At the transition-state theory on optB88-vdW//r2SCAN+rVV10 level, the reaction Ru(chd)(CO)3 → C9H7O3Ru* + H* (by C-H scission; Ru(chd)(CO)3 = tricarbonyl(1,3-cyclohexadiene)ruthenium) at a full inhibitor layer of butanal (bound by butanal → C4H7O* + ½ H2; 3.8 per nm²) on clean (0001) surface of ruthenium (cell footprint 1.57 nm², gas pressure set to 10 Pa) (remark: not checked against measurements; a product has no bond to the surface, and might desorb; assumes that the H is carried off; the inhibitors move aside, over an unknown barrier; with estimated vibrations) shows a log10(r_net / s⁻¹) per site at 150 °C, competing reactions neglected of -7.4, a log10(r_net / s⁻¹) per site at 250 °C, competing reactions neglected of -6.8 and a log10(r_net / s⁻¹) per site at 350 °C, competing reactions neglected of -6.3.